DFT results

Crystal  Symmetry  Theory  Result
tetragonal CeRhTl5  P4/mmm  r²SCAN  formation energy -0.3 eV/atom
Ca3AsCl3  Pm-3m  HSE  theoretical least direct gap 2.76 eV